DFT results

CoSi₂ (space group Fm3̄m, no. 225), added Cl atom, having replaced one Co by kick-out, that Co pushed off its site by PBEsol (remark: not checked against measurements; probably only metastable against splitting into two defects) -> relative formation energy of Cl (most stable site = 0) under extreme Co-rich conditions, at which a native defect forms at no energy cost 0.47 eV, relative formation energy of Cl (most stable site = 0) under extreme Si-rich conditions, at which a native defect forms at no energy cost 1.19 eV, ΔEf relative to the most stable Cl site (midpoint chemical potentials) 0.76 eV